DFT results

With r2SCAN+rVV10 shifted to the HSE06 gap, we obtain for Au2Br3Se (#2) a n∞ of 3.65, a clamped-ion dielectric permittivity ε(∞) of 13.3, a n at 589 nm of 2.46, a static electronic birefringence of 2.642, a birefringence (λ = 589 nm) of 0.618 and a lowest photon energy with direct absorption coefficient α_dir ≥ 1 μm⁻¹ of 0.87 eV.

Calculations on AgCuCdCl4 (Imma) with r2SCAN shifted to the HSE06 gap yield a n∞ of 1.93, a clamped-ion dielectric permittivity ε(∞) of 3.71, a n at 589 nm of 1.98, a static electronic birefringence of 0.052, a birefringence (λ = 589 nm) of 0.063 and a lowest photon energy with direct absorption coefficient α_dir ≥ 1 μm⁻¹ of 3.02 eV.

Calculations on Cl4H2ScY (#187) with r2SCAN+rVV10 shifted to the HSE06 gap yield a n∞ of 2.03, a clamped-ion dielectric permittivity ε(∞) of 4.11, a n at 589 nm of 2.09, a static electronic birefringence of 0.150, a birefringence (λ = 589 nm) of 0.181 and a reciprocal dispersive power of 23.

With r2SCAN+rVV10 shifted to the HSE06 gap, we obtain for CuO3S (#12) a n∞ of 1.99, a clamped-ion dielectric permittivity ε(∞) of 3.95, a n at 589 nm of 2.15, a static electronic birefringence of 0.209, a birefringence (λ = 589 nm) of 0.303 and a reciprocal dispersive power of 5.0.

Calculations on Fr2S4U (#139) with r2SCAN+rVV10 shifted to the HSE06 gap yield a n∞ of 2.60, a clamped-ion dielectric permittivity ε(∞) of 6.74, a n at 589 nm of 2.07, a static electronic birefringence of 0.251, a birefringence (λ = 589 nm) of 1.592 and a lowest photon energy with direct absorption coefficient α_dir ≥ 1 μm⁻¹ of 1.39 eV.

Calculations on C5H8ClN5O6 (#2) with r2SCAN+rVV10 shifted to the HSE06 gap yield a n∞ of 1.76, a clamped-ion dielectric permittivity ε(∞) of 3.11, a n at 589 nm of 1.82, a static electronic birefringence of 0.409, a birefringence (λ = 589 nm) of 0.493 and a reciprocal dispersive power of 17.

Calculations on AcBi2Na3Se6 (#12) with r2SCAN+rVV10 shifted to the HSE06 gap yield a n∞ of 2.83, a clamped-ion dielectric permittivity ε(∞) of 7.98, a n at 589 nm of 3.19, a static electronic birefringence of 0.159, a birefringence (λ = 589 nm) of 0.240 and a reciprocal dispersive power of 5.8.

Calculations on NaH2I (Pmmn) with r2SCAN+rVV10 shifted to the HSE06 gap yield a n∞ of 1.65, a clamped-ion dielectric permittivity ε(∞) of 2.72, a n at 589 nm of 1.69, a static electronic birefringence of 0.063, a birefringence (λ = 589 nm) of 0.068 and a reciprocal dispersive power of 27.